compound; space group; functional; remark; formation energy [eV/atom]
orthorhombic Nb1 Ta1; Pmm2; RPA@r2SCAN; -; 0.00
trigonal Ca1 F6 Na1 Y1; P3; PBEsol; -; -3.81
cubic Al1 Ni1 Ru2; Fm-3m; r2SCAN; -; -0.20
monoclinic Hf4 S1 Te5; C2/m; BEEF-vdW; doubtful: it includes the strain energy of another functional's geometry; -0.83
Pb6S5Se; C2/m; SevenNet-l3i5 (machine-learned potential); -; -0.55
MgMnRu2; R-3m; PBEsol; -; 0.16
monoclinic C4 Ta1 Ti1 V2; C2/m; r2SCAN; -; -0.74
rhombohedral Ag2 Ga3 Zn3; R32; PBEsol; -; -0.02